The band of the rock of CH3 bonded to Si (mixed with the antisymmetric Si-C stretch of CH3 bonded to Si; motion of the slab's own bonds; the 3rd highest in wavenumber of 3 such; 2 modes per cell) at the reacting site before the step O-SiMe3* + SiH(NMe2)3 → O-SiH(NMe2)2* + SiMe3(NMe2) (earlier: SiMe3(NMe2) binds at O-H and loses NMe2 as HNMe2) on OH-terminated α-cristobalite SiO2(101) with 4.9 single Si-OH groups per nm² (A_cell = 1.6 nm²) was studied in r2SCAN+rVV10 (remark: less sure, as it couples to atoms that were held), where its portion of the band attributable to the stated motion equals 51 %.

the reaction SiC(CH3)(NCH3)2* → Me-amd* + Si* on Ni(111) (Me-amd: N,N'-dimethylacetamidinate) was studied in r2SCAN+rVV10//rev-vdW-DF2 (remark: not checked against measurements), where its reaction energy at infinite separation of the adsorbed species equals -1.74 eV.

A hydroxyl's O at interstitial H (charge -1; with two electrons trapped on metals) in amorphous In-Zn-O with In:Zn = 1:2 was studied in HSE06 ΔSCF on r2SCAN geometries (remark: a learned potential made the glass; without the cell's charged background, about 0.2 eV higher per unit of positive charge; most sites may ionize in a larger cell; most sites include a lasting rearrangement of the glass; most sites are probably less stable than at charge +1), where its O 1s core-level shift (CLS) averaged over the 3 sites with 2 Zn as bonded neighbours and referenced to the mean O binding energy in the defect-free film equals 0.85 eV and its O 1s core-level shift (CLS) averaged over the 7 sites with 3 Zn as bonded neighbours and referenced to the mean O binding energy in the defect-free film equals 1.66 eV.

Within ωB97X-D3(BJ), the reactant complex of the gas-phase ligand exchange Al(C2H5)2(CH3) + Al(CH3)3 → Al(C2H5)(CH3)2 + Al(C2H5)(CH3)2 (singlet) is found to have a Al-C distance (shorter bond that the reaction breaks) of 1.97 Å, a Al-C Mayer bond order (shorter bond that the reaction breaks) of 1.10, a Al-C distance (longer bond that the reaction breaks) of 2.13 Å, a Al-C Mayer bond order (longer bond that the reaction breaks) of 0.57, an Al–C distance for the shorter bond formed in the reaction of 2.12 angstrom and a MBO of the shorter Al–C bond formed by the reaction of 0.62.

Within RPBE on r2SCAN geometries, magnesium interstitial in amorphous Ru80P20 (atom relaxed after insertion at the largest voids, unweighted mean over sites) (remark: not checked against measurements; a learned potential made the glass; other atoms move most in some hops; some hops end in hardly any well) is found to have an E_sol at the saddle point of the easiest hop, referenced to bulk Mg of 1.72 eV.

breaking of the Si–O bond in the SiO2 model compound SiF3-OSiH3 by ethanoic acid under aqueous conditions (associative pathway, 3 additional explicit waters, etchant concentration 1 mol/L) was studied in LC-ωPBE-D3(BJ)/SMD//B3LYP-D4 (remark: this method missed its lab check; the change with temperature is unreliable), where its lg(k/s⁻¹) per bond from Eyring theory at 80 °C and c(etchant) = 1 mol/L equals 3.3.

A Bi_Si center in nickel silicide Ni3Si [Pm-3m, #221] was studied in DFT-r2SCAN, where its Bader charge on Bi equals 0.43 e, its local magnetic moment on Bi equals 0 μB, its Ω_rel equals 12.6 Å³ and its closest Bi-Ni contact equals 2.57 angstrom.

Within LDA on PBEsol geometries, random substitution of copper by tantalum in Cu [Fm-3m, #225] (defect-to-lattice-site ratio 12.0:100) is found to have a g(E_F), electronic density of states per atom at the Fermi level of 0.45 states/(eV atom).

Within HISS, the Bi_Si–Ni_i complex in Si (spin state with total moment 0 μB for defect charge +1 and 1 μB for defect charge 0) (remark: the pair isn't bound at some charges; depends on the cell's size; such values missed their lab check) is found to have a photon energy of vertical emission on electron capture at charge +1, if radiative of 0.05 eV, a vertical photoionization energy for electron emission from charge state 0 of 0.09 eV, a vertical emission energy for radiative hole capture at charge state 0 of 1.33 eV and a vertical photoionisation energy for hole release from charge state +1 of 1.37 eV.

Within DD-RSH-CAM, a Se_O center in ζ-Nb2O5 (8f position, CN = 2 (Nb), average neighbour distance 1.94 Å) is found to have a (0/4+) charge transition level above the VBM of 3.42 eV and a (0/4+) charge transition level below the CBM of 1.39 eV.

Within B3LYP-D4/C-PCM, silicon–carbon bond rupture by HF together with a second HF in water for the Si(OH)2F–CH3 cluster representing a low-k organosilicate (reactants plus 3 explicit H2O, preformed etchant complex conc. 1 M, associative mechanism) (remark: this method missed its lab check; B3LYP-D4 and ωB97M-V disagree, so the saddle may be misplaced) is found to have a Gibbs free energy increase at 25 °C between the two points that define the ωB97M-V barrier of 174.0 kJ/mol.

Within optB88-vdW//rev-vdW-DF2, AlH2Br adsorbed on Al-terminated D023-ZrAl3(110) (remark: the same calculation in rev-vdW-DF2 missed its lab check on binding energies) is found to have a harmonic ΔG_ads at 200 °C, 10 Pa of -0.83 eV, a harmonic ΔG_ads at 300 °C, 10 Pa of -0.57 eV and a harmonic ΔG_ads at 400 °C, 10 Pa of -0.31 eV.

Al(iPr-amd)Cl2 adsorbed on Al-terminated NiAl(100) (iPr-amd: N,N'-diisopropylacetamidinate) was studied in detailed balance with unit sticking on optB88-vdW//rev-vdW-DF2 (remark: the same calculation in rev-vdW-DF2 missed its lab check on binding energies), where its desorption rate constant at 200 °C, log10(k/s⁻¹) equals -8.5, its desorption rate constant at 300 °C, log10(k/s⁻¹) equals -3.4 and its desorption rate constant at 400 °C, log10(k/s⁻¹) equals 0.2.

An O atom (bonded to 1 In and 2 Ga at 1.87 to 2.29 Å) in amorphous phase of In-Ga-Zn-O with 2:3:1 cation stoichiometry (sample 5, generated by quenching, no defect introduced) was studied in HSE06 on r2SCAN geometries (remark: such values missed their lab check; a learned potential made the glass), where its ¹⁷O quadrupolar coupling constant C_Q equals 5.89 MHz.

the gas-phase formation of GeH2(OCH3)2 and H2 from GeH3OCH3 and CH3OH by protonolysis was studied in CCSD(T)//ωB97X-D3(BJ), where its enthalpy of reaction at 298 K equals -39.8 kJ/mol.

An Ag_Al center in alpha-Al2O3 (charge -1, spin 1/2, about C1 symmetry, nucleus: O with 3 Al at 1.79 to 1.92 Å and 1 Ag at 2.31 Å, 2.31 Å from the atom with the most spin) was studied in DFT-HSE06, where its local p-channel spin population (PAW-sphere projection) equals 0.015 electrons.

An In atom (bonded to 5 O at 2.05 to 2.45 Å) in amorphous In-Ga-O with In:Ga = 1:2 (sample 8, generated by quenching, no defect introduced) was studied in DFT-r2SCAN (remark: such values missed their lab check, which had only other elements; a learned potential made the glass), where its indium-115 quadrupolar coupling C_Q equals -339 MHz and its EFG tensor asymmetry equals 0.28.

Within PW6B95-D3(BJ)//ωB97X-D3(BJ), the gas-phase oxidative-addition pathway from IrH(PF3)3 + CH3OH to IrH2(CH3O)(PF3)3 (remark: the same calculation in ωB97M-V missed its lab check on transition metals' reaction enthalpies; a species has a lower, rearranged form; strong spin-orbit coupling is left out; a species is a high-lying triplet, not what would really form) is found to have an enthalpy of reaction at 298 K of 252.6 kJ/mol.

a V_As defect in the vicinity of the interface between Al2O3 and the Ga-terminated (001) surface of GaAs (4.7 Å into the GaAs from interface 1, the upper cation-terminated (001) face of GaAs against Al2O3, site bonded to 4 Ga) was studied in DFT-r2SCAN (remark: one site in one model; shallow levels aren't counted; the defect moves or rebonds away from this site), where its preferred charge state in the p-type limit (Fermi level at the GaAs VBM) equals 1 e and its stable charge q at the GaAs conduction-band edge Fermi level position equals -3 e.

Within r2SCAN+rVV10, an In atom (bonded to 3 Cl, and to Ir of the surface) of intact adsorbed InCl3 on bare Ir(111) slab (adsorption density 0.98 nm⁻²) (remark: at best metastable, as a reacted form is lower) is found to have a smallest bonded In–Cl distance of 2.31 angstrom, a max. In-Cl bond distance of 2.62 angstrom, a length of the In-Ir bond to the substrate of 2.57 angstrom and a vertical distance above the highest heavy atom of the adsorbate-free surface of 2.6 angstrom.

The band of the C-C stretch of CH bonded to two C and Ru (the lower in wavenumber of 2 such; one mode per cell) at the reacting site after the step RuCp2 → Ru(C5H5)* + C5H5* on bare Rh(111) (1.0 nm² cell) was studied in rev-vdW-DF2 (remark: such values missed their lab check in r2SCAN+rVV10; the product may have lower forms), where its wave number (harmonic) equals 1102 cm^-1.

A suspended (001)-oriented film, 1.1 nm in thickness, of zirconium silicide ZrSi2 [Cmcm, #63] (6-monolayer film, J ∥ [1-10], 300 K) was studied in DFT-r2SCAN (remark: not checked against measurements), where its ballistic conductance normalised to width equals 3.85 G₀/nm, its ballistic electrical conductance divided by cross-section area equals 0.271 ×10¹⁵ S/m², its ballistic G/A as a fraction of the bulk value equals 1.20 and its σ/σ_bulk (same constant τ) equals 1.27.

Within DFT-PBEsol, the band of the Hf-O stretch of OH bonded to two Hf (mixed with the Hf-Cl stretch of Cl bonded to Hf; the lower in wavenumber of 2 such; one mode per cell) at the reacting site after the step O-HfCl3* + H2O → O-HfCl2(OH)* + HCl (earlier: HfCl4 binds at O-H and loses Cl as HCl) on amorphous HfO2 with 6.7 OH per nm² (1.2 nm² cell) (remark: such values missed their lab check in r2SCAN+rVV10; one small patch, and a learned potential made the glass; the product may have lower forms; less sure, as it couples to atoms that were held) is found to have a wave number (harmonic) of 326 cm^-1.

the protonolysis reaction WBr5 + CH3CH(CH3)OH → W(CH3CH(CH3)O)Br4 + HBr in the gas phase was studied in ωB97X-D3(BJ), where its reaction entropy ΔS_r (298 K, 1 bar) equals -26.5 J/(mol K) and its ΔZPVE from reactants to products equals -11.2 kJ/mol.

An O atom (bonded to 2 In and 1 Ga; 3.22 Å from the defect) at an O vacancy holding one H (charge +1; as H on metal; the missing O was bonded to 4 In; nearest metals In at 2.0 Å, In at 2.0 Å, In at 2.3 Å, In at 3.6 Å and In at 3.6 Å) in amorphous phase of In-Ga-Zn-O with 5:1:3 cation stoichiometry was studied in LAK on r2SCAN geometries (remark: such values missed their lab check; a learned potential made the glass), where its ¹⁷O quadrupolar coupling constant C_Q equals 4.37 MHz.

The Ti_Zr–Va_O complex in monoclinic ZrO2 (charge -1, spin 1/2, on the O site with 3 Zr at a mean 2.09 Å, about C1 symmetry, nucleus: O with 3 Zr at 2.12 to 2.20 Å and 1 Ti at 2.40 Å, 2.4 Å from the atom with the most spin) was studied in r2SCAN on HSE06 geometries (remark: in a test radical the isotropic part was over 25% off the all-electron value), where its ¹⁷O A_iso equals -8.14 MHz and its anisotropic ¹⁷O hyperfine coupling constant b (A∥ = a + 2b) equals -0.76 MHz.

Within ωB97X-D3(BJ), gaseous CoCp(CO)(NCMe) (name: (acetonitrile)(carbonyl)(cyclopentadienyl)cobalt) (remark: a ground state's spin is unsure) is found to have a Hirshfeld charge of the cobalt atom of -0.01 e, a sum of Hirshfeld atomic charges over the C5H5 ligand of -0.08 e, a total Hirshfeld charge of the carbon monoxide ligand of -0.09 e and a Hirshfeld group charge of the NCMe ligand of 0.18 e.

Within ωB97X-D3(BJ), the transition state for the gas-phase protolysis reaction MoOClI3 + HI → MoOI4 + HCl (singlet PES) is found to have a bond-forming H···Cl distance of 1.88 angstrom and a Mayer bond order of the incipient H···Cl bond of 0.19.

the gas-phase dissociative electron attachment e⁻ + SiCl3(hfac) → SiCl2(hfac) + Cl⁻ (hfac: hexafluoroacetylacetonato) was studied in ωB97M-V//ωB97X-D3(BJ) (remark: not checked against measurements), where its thermodynamic threshold (T = 0 K) equals -1.11 eV.

the reaction Al(C2H5)3* → Al(C2H5)2* + C2H5* on Al-terminated γ-TiAl(110) precovered with 17.5 F per nm² (lateral cell area: 1.37 nm²) was studied in rev-vdW-DF2 (remark: this method missed its lab check on clean surfaces' barriers; the surface itself rearranges; the layer has a lower arrangement that the search missed; the barrier may be too high, as the path starts above the reactants' lowest state; the search may have missed a lower arrangement of the layer; may include a further rebuilding of the surface), where its activation energy from the adsorbed reactant equals 0.70 eV.

Within DFT-r2SCAN, an In atom (with a share of the trapped electrons; neighbours O at 2.16, 2.18, 2.18 and 2.21 Å; nearest metal In at 2.83 Å; 2.98 Å from the defect) at interstitial H (charge -1; as a hydroxyl; nearest metals In at 2.8 Å, In at 2.9 Å, Ga at 2.9 Å, In at 3.0 Å and In at 3.1 Å) in amorphous In-Ga-O with In:Ga = 2:1 (remark: such values missed their lab check, which had only other elements; a learned potential made the glass; metals trap two of the electrons, and in HSE06 such forms are almost never as stable as charge +1; includes a lasting rearrangement of the glass) is found to have an indium-115 quadrupolar coupling C_Q of 229 MHz and an EFG tensor asymmetry of 0.66.

substitutional Zr on an Al site near the amorphous ZrO2/amorphous Al2O3 interface (1.0 Å from interface 1 in a-Al2O3, coordinated by 5 O) was studied in TASK (remark: one site in one model; a metastable level in HSE06; not converged with the cell's size; the same calculation in HSE06 missed its lab check), where its (0/-1) charge transition level above the a-ZrO2 VBM equals 4.13 eV.